Simulation summary

O/4H-SiC(11-20) at 7.5 O per nm², starting from the bare surface, reaction O(g) → O(surface), 1.07 nm² cell / r2SCAN+rVV10 (remark: this method missed its lab check on metals; a rebuilt layer, which a real surface needn't reach) / mean reaction energy (from zero up to this coverage) -7.25 eV
Ge(100)-(2×1), with one H on each dimer atom, after replacing 1.6 H per nm² by Br, reaction H(surface) + HBr(g) → Br(surface) + H2(g), 1.28 nm² cell / rev-vdW-DF2//r2SCAN+rVV10 (remark: r2SCAN+rVV10 missed its lab check on metals) / mean reaction energy (from zero up to this coverage) -0.92 eV / mean reaction energy (from 0.8 per nm² up to this coverage) -0.91 eV